Computed values

When the band of the N-H stretch of weakly hydrogen-bonded NH2 bonded to Hf and Si (one mode per cell) at the reacting site after the step N-H* + HfCl4 → N-HfCl3* + HCl on α-cristobalite SiO2(101) with 4.9 NH2 per nm² (1.6 nm² cell) is calculated with r²SCAN+rVV10 (remark: such values missed their lab check in r2SCAN+rVV10; one of several forms of this termination; the product may have lower forms; rough for a hydrogen-bonded group), the Morse-estimated fundamental ν_01 is 3215 cm^-1.